DFT results

SiO2(101) (α-cristobalite, 4.9 single silanols/nm²), band of the O-H stretch of OH bonded to Si (one mode per cell) at the reacting site before the step O-SiMe3* + Al2Me6 → O-Al2Me5* + SiMe4 (earlier: SiMe3(NMe2) binds at O-H and loses NMe2 as HNMe2), lateral cell size 1.6 nm² by r²SCAN+rVV10 (remark: not checked against measurements) => IR intensity per cell with the field normal to the surface 4.2 km/mol
CH3OH(ads) on Cl-precovered Rh(211) with an Cl areal density of 5.6 × 10^14 cm⁻², simulation cell of 1.07 nm² in the surface plane by rev-vdW-DF2 => minimum adsorbate–surface O–Rh distance 2.22 Å, longest C-H bond length in the adsorbate 1.10 Å, carbon–oxygen bond length in the adsorbate 1.45 Å, oxygen–hydrogen bond length in the adsorbate 0.98 Å
HfZrO4 (Pc), interstitial O next to interstitial O, polar orthorhombic phase, Hf and Zr in alternate (001) planes, charge 0, at a 3-fold site of O, C1 symmetry, atom: one of the defect's two O, with 1 O, 2 Zr and 1 Hf as neighbours by r2SCAN meta-GGA (remark: the structure may be metastable in r2SCAN) => on-site force constant along the stiffest axis (all other atoms fixed) 28.7 eV/Å², self-force constant along the middle principal axis with the rest of the lattice frozen 17.8 eV/Å², self-force constant along the softest principal axis with the rest of the lattice frozen 4.32 eV/Å²
GaN(10-10) with NH2 singly capping each uppermost Ga and H singly capping each uppermost N, at an adsorbed HCl loading of 2.0 per nm², lateral cell area of 0.99 nm² by r²SCAN+rVV10 => Q_Bader (mean, before modification) of surface N that ends up bonded to 1 added H -1.31 e, avg. Bader partial charge, surface N carrying 1 added H, after modification -1.28 e
pristine anatase TiO2(101), ordered monolayer of the alcohol C10H5F17O (R-OH → RO* + H*, R = 1H,1H,2H,2H-perfluorodecyl, H* on a surface anion) by optB88-vdW on rev-vdW-DF2 geometries (remark: this kind of calculation missed its lab check; at one density or more, protons moved, so the layer isn't quite the equation's product) => surface coverage that minimizes the energy per molecule (out of 2.07, 2.58 and 3.45) 2.58 molecules/nm²
TiSi2 (Cmcm), free-standing 1.07 nm thick (001) film, number of atomic layers: 6, T: 300 K, transport axis: [1-10] by r2SCAN meta-GGA (remark: not checked against measurements) => ballistic conductance per unit width G/W 4.12 G₀/nm, Sharvin conductance per unit area 0.299 ×10¹⁵ S/m², ratio of ballistic conductance per cross-sectional area to that of the bulk 1.26, conductivity relative to bulk at the same constant relaxation time 1.50
OH⁻ attack on the Si-O bond of Si(OH)2F-OH in water, associative pathway, 3 additional explicit waters, etchant concentration 1 mol/L by B3LYP-D4/C-PCM (remark: this method missed its lab check) => Gibbs free energy at 25 °C of the upper point relative to the lower point (points taken from the ωB97M-V barrier) 64.8 kJ mol⁻¹
gas-phase H2S activation by RhCl(CO) through oxidative addition to yield RhH(SH)Cl(CO) by transition-state theory with Eckart tunneling on PBE0-D3(BJ)//ωB97X-D3(BJ) (remark: the same calculation in ωB97M-V missed its lab check on rates; in ωB97M-V at 300 °C it's limited by collisions, so only an upper bound; needs a change of spin, so may be far slower; another path, which needs no crossing of spins, may set the rate; overstated, as the saddle lies below the reactants; may be far slower at low pressure) => common logarithm of the limiting high-pressure second-order rate constant in cm³/(molecule·s) at 100 °C via the singlet pathway -9.4, common logarithm of the limiting high-pressure second-order rate constant in cm³/(molecule·s) at 200 °C via the singlet pathway -9.3, common logarithm of the limiting high-pressure second-order rate constant in cm³/(molecule·s) at 300 °C via the singlet pathway -9.3, common logarithm of the limiting high-pressure second-order rate constant in cm³/(molecule·s) at 400 °C via the singlet pathway -9.3